SevenNet-l3i5 (machine-learned potential) gives Mn₃Co₄Ga (I4/mmm) a cell volume per atom of 11.8 Å³ per atom.
HSE06 hybrid DFT predicts that a Sb_{Te} center in CsAuCdTe₂ (C2/m) (1-in-12 replacement) has a calculated largest eigenvalue gap in the neighborhood of the Fermi level of 1.833 eV and a calculated gap between the highest occupied and lowest unoccupied levels of 0.000 eV.
DFT (PBEsol) predicts that the (100) surface of RbK2NbO4 (I-42m) (8.9 Å film) has a surface energy σ of 0.48 J/m^2.
MACE-MPA-0 (machine-learned potential) gives a neutral Pt-on-Se antisite in La2PtSe (P63/mmc) (32-atom cell, from the pure elements) an E_f of 1.92 eV.
HSE06 hybrid DFT predicts that KMg₂Cd₂As₃ (R3̄m) has a formation energy of -0.57 eV atom⁻¹.
r2SCAN+D3(BJ) gives Nb₂WSeS₅ (Cm) a cell volume per atom of 19.7 Å³ per atom.
rVV10 gives a Fe_{Pt} center (site 2 of 2) in SnPt₄S₁₀ (P1̄) (1-in-8 replacement) an energy of substitution of 0.44 eV.
MACE-MPA-0 (machine-learned potential) gives Ti₄AuGaC₂ (P6̄m2) a cell volume per atom of 13.9 Å³ per atom.
DFT (PBEsol) gives Cd₃Zn₃Te₄Se₂ (Cm) a cell volume per atom of 28.9 Å³ per atom.
DFT (PBEsol) gives Y₂BiO₂ (I4/mmm) an electronic density of states near the Fermi level (within about 0.4 eV) of 0.121 states/eV per atom.
HSE06 hybrid DFT gives a Sb_{P} center (next to 2 Sc and 4 Zr) in ScZrP₂ (P4/mmm) (1-in-16 replacement) an electronic density of states near the Fermi level (within about 0.4 eV) of 0.266 states/eV per atom.
DFT (PBEsol) predicts that a (010)-oriented surface of MgHg₂SeTe₂ (Cm) (9.0 Å thick) has a surface energy σ of 0.22 J/m^2.
HSE06 hybrid DFT gives MgPtIn₄ (I4/mcm) an electronic density of states near the Fermi level (within about 0.4 eV) of 0.332 states/eV per atom.
DFT (PBEsol) predicts that Fe substituting for Si (next to 2 Si and 6 Zr) in ZrSi2 (Cmcm) (1 in 36) has an energy of substitution of 1.32 eV.
PET-OMAD-S (machine-learned potential) predicts that a (100)-oriented surface of CaGa₂Sn (Pnma) (10.7 Å thick) has a surface energy σ of 0.64 J/m^2.
HSE06 hybrid DFT predicts that a (100)-oriented surface of Cd₂STe (Pmn2₁) (6.5 Å thick) has a calculated Eg^dir of 2.458 eV.
PET-OMAD-S (machine-learned potential) gives Cd substituting for In (8-fold site) in Y3In4 (R-3) (1 in 16) an energy of substitution of 0.35 eV.
DFT (PBEsol) gives Fe₅Al₆ (Immm) a formation energy of -0.29 eV atom⁻¹.
r2SCAN meta-GGA predicts that a neutral In vacancy (site 2 of 3) in Sc3In5 (Cmmm) (32-atom cell) has an avg. 1NN radial relaxation around the defect (+ outward, − inward) of -0.036 angstrom and a largest displacement magnitude among host-lattice atoms of 0.227 angstrom.
DFT-LDA predicts that a (110)-oriented surface of CoNi₂Cu (P4/mmm) (7.0 Å thick) has an electron work function of 5.12 eV.
DFT (PBEsol) predicts that Cu2C3S3 (P-1) (remark: doubtful: the average over energy may be far from the value at the Fermi level itself, and can even change the other way) has an electronic density of states near the Fermi level (within about 0.4 eV) of 0.215 states/eV per atom.
DSH predicts that a V_{Mg}⁰ center in MgGa₂SnN₄ (Pm) (32-atom supercell) has a calculated largest eigenvalue gap in the neighborhood of the Fermi level of 1.286 eV, a calculated gap between the highest occupied and lowest unoccupied levels of 1.286 eV, a cell spin magnetic moment of 2 μB and a maximum spin magnetic moment on a single atom of 0.728 μB.
HSE06+D3(BJ) gives a freestanding sheet of LaAt₃ (Cmcm) (1-layer-thick film) an average electron effective mass of 0.84 mₑ.
r2SCAN+D3(BJ)-ATM predicts that Ga2AlAsSe3 (Cm) has an average electron effective mass of 0.14 mₑ.